First-principles data

When tetragonal lead titanate (uniaxial [100] strain of -1.2%) is calculated with DFT-r2SCAN, the E(ε) − E(0) is 0.433 meV atom⁻¹ and the applied uniaxial stress (σ > 0 for tension) is -1.282 GPa.
When ZnSe (zinc selenide) (uniaxial [111] strain of -3%) is calculated with DFT-r2SCAN, the E(ε) − E(0) is 6.878 meV atom⁻¹ and the applied uniaxial stress (σ > 0 for tension) is -3.080 GPa.
We ran GFN1-xTB (tight binding) on Pb4SSe2Te (space group P2/m) (+1.6% biaxial strain parallel to (001), zero out-of-plane strain) and found that its E(ε) − E(0) is 8.665 meV atom⁻¹ and its average in-plane stress (tensile positive) is 3.210 GPa.
When KAuO2 (potassium aurate) (space group Cmcm) ((001) biaxial strain, ε = +1.5%) is calculated with PET-OMAD-S (machine-learned potential), the E(ε) − E(0) is 1.693 meV atom⁻¹ and the average in-plane stress (tensile positive) is 0.903 GPa.
We ran DFT-PBEsol on MgCd4S4Se (space group R3m) ((11-20) biaxial strain, ε = +0.8%) and found that its E(ε) − E(0) is 0.865 meV atom⁻¹ and its average in-plane stress (tensile positive) is 0.698 GPa.
When wurtzite CdS (space group P63mc) (-2.25% uniaxial strain along [1-100]) is calculated with DFT-r2SCAN, the E(ε) − E(0) is 1.899 meV atom⁻¹ and the applied uniaxial stress (σ > 0 for tension) is -1.032 GPa.
We ran DFT-r2SCAN on γ-magnesium orthogermanate ((001) biaxial strain, ε = +1%) and found that its E(ε) − E(0) is 1.938 meV atom⁻¹ and its average in-plane stress (tensile positive) is 3.052 GPa.
We ran DFT-PBEsol on NiCdC2O6 (space group R-3) (+2% biaxial strain parallel to (0001), zero out-of-plane strain) (remark: doubtful: two programs disagree under PBEsol) and found that its E(ε) − E(0) is 8.148 meV atom⁻¹.
We ran DFT-PBEsol on t-hafnium oxide (+2% [110] uniaxial strain, lateral dimensions fixed) and found that its E(ε) − E(0) is 6.543 meV atom⁻¹ and its applied uniaxial stress (σ > 0 for tension) is 9.433 GPa.
When GaInNAs (space group R3m) ((0001) biaxial strain, ε = -1%) is calculated with DFT-r2SCAN, the E(ε) − E(0) is 2.104 meV atom⁻¹ and the average in-plane stress (tensile positive) is -1.818 GPa.
When Mg3CaSe4 (space group Cm) (-3.6% [010] uniaxial strain, lateral dimensions fixed) is calculated with DFT-r2SCAN, the E(ε) − E(0) is 7.676 meV atom⁻¹ and the applied uniaxial stress (σ > 0 for tension) is -2.458 GPa.
We ran r2SCAN+D3(BJ) on LaH2I (space group P-3m1) (+3.6% shear strain between [11-20] and [0001]) and found that its E(ε) − E(0) is 0.654 meV atom⁻¹ and its shear component of the stress tensor is 0.272 GPa.
When KIF2 (space group P6_3/mmc) ((10-10) biaxial strain, ε = +1.5%) is calculated with LDA+SOC, the E(ε) − E(0) is 1.137 meV atom⁻¹ and the average in-plane stress (tensile positive) is 0.511 GPa.
We ran PET-OMat-S (machine-learned potential) on Cu3Mg2S4Te (space group R3m) (uniaxial [0001] strain of +3%) and found that its E(ε) − E(0) is 4.615 meV atom⁻¹ and its applied uniaxial stress (σ > 0 for tension) is 2.275 GPa.
We ran PET-OMAD-S (machine-learned potential) on chalcopyrite-type zinc silicon phosphide ((100) biaxial strain, ε = +2%) and found that its E(ε) − E(0) is 6.567 meV atom⁻¹ and its average in-plane stress (tensile positive) is 2.728 GPa.
We ran rev-vdW-DF2 on RuAl2 (space group Fddd) (+1.5% uniaxial strain along [010]) and found that its E(ε) − E(0) is 2.610 meV atom⁻¹ and its applied uniaxial stress (σ > 0 for tension) is 3.905 GPa.
When ZnAgCuGeS4 (space group I-4) (strained +1.12% in shear between [110] and [001]) is calculated with PET-OMAD-S (machine-learned potential), the E(ε) − E(0) is 0.297 meV atom⁻¹ and the shear component of the stress tensor is 0.428 GPa.
We ran DFT (LDA) on In4GaP2Sb3 (space group R3m) (-1% biaxial strain in the (0001) plane) and found that its E(ε) − E(0) is 2.146 meV atom⁻¹ and its average in-plane stress (tensile positive) is -1.198 GPa.
When Zn4SSe2Te (space group Pmm2) (+3.6% shear strain between [100] and [010]) is calculated with DFT-PBEsol, the E(ε) − E(0) is 1.687 meV atom⁻¹ and the shear component of the stress tensor is 0.658 GPa.
When Mg3BN3 (space group P4/mmm) (+2.4% uniaxial strain along [001]) is calculated with DFT-PBEsol, the E(ε) − E(0) is 4.571 meV atom⁻¹ and the applied uniaxial stress (σ > 0 for tension) is 5.790 GPa.
We ran EAM (force field) on FeTa5 (space group P4/mmm) ((100) biaxial strain, ε = +1.2%) and found that its E(ε) − E(0) is 2.476 meV atom⁻¹ and its average in-plane stress (tensile positive) is 2.001 GPa.
We ran DFT-PBEsol on GaBP2 (space group R3m) ((10-10) biaxial strain, ε = +1.5%) and found that its E(ε) − E(0) is 5.482 meV atom⁻¹ and its average in-plane stress (tensile positive) is 3.852 GPa.
When β-gallium selenide (space group P6_3/mmc) (uniaxial [1-100] strain of -1.5%) is calculated with r2SCAN+D3(BJ), the E(ε) − E(0) is 1.674 meV atom⁻¹ and the applied uniaxial stress (σ > 0 for tension) is -1.462 GPa.
When Ni2ZrMg (space group Fm-3m) (strained +2.25% in shear between [001] and [110]) is calculated with EAM (force field), the E(ε) − E(0) is 1.731 meV atom⁻¹ and the shear component of the stress tensor is 1.541 GPa.
We ran SevenNet-l3i5 (machine-learned potential) on Cu3PSe4 (copper selenophosphate) (space group P-43m) ((001) biaxial strain, ε = -1%) and found that its E(ε) − E(0) is 0.690 meV atom⁻¹ and its average in-plane stress (tensile positive) is -0.530 GPa.
When NaYO2 (sodium yttrium oxide) (space group P6_3/mmc) (uniaxial [11-20] strain of +1%) is calculated with DFT-PBEsol, the E(ε) − E(0) is 0.869 meV atom⁻¹ and the applied uniaxial stress (σ > 0 for tension) is 1.999 GPa.
When ordered Sc0.5In0.5N (space group R3m) ((0001) biaxial strain, ε = -1.5%) is calculated with DFT-PBEsol, the E(ε) − E(0) is 6.004 meV atom⁻¹ and the average in-plane stress (tensile positive) is -4.235 GPa.
We ran vdW-DF2 on In2Ca2S5 (space group P-3m1) ((0001) biaxial strain, ε = +1.6%) and found that its E(ε) − E(0) is 3.436 meV atom⁻¹ and its average in-plane stress (tensile positive) is 1.281 GPa.
When ordered AlP0.625Sb0.375 (space group Pm) ((010) biaxial strain, ε = +2.25%) is calculated with MACE-MPA-0+D3(BJ) (machine-learned potential), the E(ε) − E(0) is 9.842 meV atom⁻¹ and the average in-plane stress (tensile positive) is 2.997 GPa.
We ran MACE-MPA-0 (machine-learned potential) on Ag3Ti (space group P6_3/mmc) ((0001) biaxial strain, ε = +2%) and found that its E(ε) − E(0) is 6.316 meV atom⁻¹ and its average in-plane stress (tensile positive) is 2.728 GPa.
We ran DFT-r2SCAN on ZnHgCd2S4 (space group R3m) (uniaxial [1-100] strain of +2%) and found that its E(ε) − E(0) is 1.559 meV atom⁻¹ and its applied uniaxial stress (σ > 0 for tension) is 1.056 GPa.
When zinc-blende Si0.5Ge0.5 (uniaxial [001] strain of +2.4%) is calculated with DFT-PBEsol, the E(ε) − E(0) is 4.220 meV atom⁻¹ and the applied uniaxial stress (σ > 0 for tension) is 2.668 GPa.